First-principles data

Crystal  Symmetry  Case  Method  Remark  Result
a free-standing (111) film of 5 cation layers cut from non-polar orthorhombic (Pbcn) HfO2  -  indexed on a 4.9 × 5.7 × 5.2 Å cell, with 4 H2O taken up on each face per 48 Å² cell  one-shot HSE06 on r²SCAN+rVV10 orbitals and geometries  not checked against measurements; some molecules are loosely bound and turn easily; sensitive to the arrangement of H; the k-mesh can miss a band edge  electron affinity (from the bulk band edge, face with the higher vacuum level) 1.45 eV; electron affinity (from the bulk band edge, face with the lower vacuum level) 1.02 eV
O2 adsorbed on Si-terminated hexagonal MoSi2(10-11)  -  -  RPBE//rev-vdW-DF2  the same calculation in rev-vdW-DF2 missed its lab check on binding energies  harmonic free energy of adsorption at 10 Pa (200 °C) -1.01 eV; harmonic free energy of adsorption at 10 Pa (300 °C) -0.77 eV; harmonic free energy of adsorption at 10 Pa (400 °C) -0.53 eV
GeH4 on the clean, siloxane-closed (0001) surface of α-quartz SiO2  -  molecular adsorption, coverage 0.70 nm⁻²  HSE06-D3//r²SCAN+rVV10  not checked against measurements  adsorption energy (negative if bound) -0.25 eV
HI on hydroxylated monoclinic ZrO2(-111) with 4.5 bridging OH per nm²  -  coverage 0.75 per nm², reacted: split into I (on Zr) and H (on O), 1 I-H bond opened  rev-vdW-DF2//r²SCAN+rVV10  not checked against measurements; other products may be lower  reactive adsorption energy from the gas (negative if exothermic) -1.68 eV
H–Si(110) (one Si–H bond per surface Si)  -  band of the Si-H stretch of SiH bonded to three Si (one mode per cell) at the reacting site before the step Si-H* + HfCl4 → Si-HfCl3* + HCl, 1.3 nm² surface cell  PBEsol  -  mean length of the stretching bonds 1.508 Å
CHC on N/Ru(0001) at an N precoverage of 3.9 atoms/nm²  -  supercell area of 1.02 nm²  rev-vdW-DF2  the layer rearranges into a higher form than its reference, and a lower one may exist; the search may have missed a lower arrangement of the layer  shortest bond from adsorbate C to surface Ru 1.98 Å; C-C bond length within the adsorbate 1.38 Å; C-H bond length within the adsorbate 1.09 Å
aqueous conversion of [FeF3(H2O)3] (octahedral, sextet) to [FeF3(H2O)2] (trigonal bipyramidal, sextet)  -  equation balanced using liquid H2O  r²SCAN-D4/SMD//B3LYP-D4 with no outer waters  not checked against measurements  standard Gibbs energy change at 25 °C 8.9 kJ/mol
cubic Y2O3  Ia-3  interstitial O next to interstitial O, charge -2  r2SCAN  -  Bader charge of O (one atom 3.0 Å from the defect's centre) -1.45 e; Bader charge of Y (one atom 3.4 Å from the defect's centre) 2.20 e; Bader charge of Y (one atom 3.5 Å from the defect's centre) 2.21 e; Bader charge of Y (one atom 3.7 Å from the defect's centre) 2.19 e; Bader charge of Y (one atom 3.8 Å from the defect's centre) 2.21 e; Bader charge of Y (one atom 4.1 Å from the defect's centre) 2.21 e